InSn2Sr (P4/mmm, tetragonal) / r2SCAN / interband ε2 (0.5 eV) 35 / interband ε2 (0.75 eV) 24 / interband ε2 (1 eV) 33 / interband ε2 (1.25 eV) 20 / interband ε2 (1.5 eV) 21 / interband ε2 (2 eV) 28
PuOs2Si2 (I4/mmm) / r2SCAN / interband ε2 (0.5 eV) 24 / interband ε2 (0.75 eV) 33 / interband ε2 (1 eV) 35 / interband ε2 (1.25 eV) 33 / interband ε2 (1.5 eV) 24 / interband ε2 (2 eV) 14
L12 Ni3Pd / r2SCAN / interband ε2 (3 eV) 8.2 / interband ε2 (5 eV) 4.7
Y2Au2Si3 (Cmcm) / r2SCAN / interband ε2 (0.5 eV) 40 / interband ε2 (0.75 eV) 31 / interband ε2 (1 eV) 28 / interband ε2 (1.25 eV) 26 / interband ε2 (1.5 eV) 25 / interband ε2 (2 eV) 23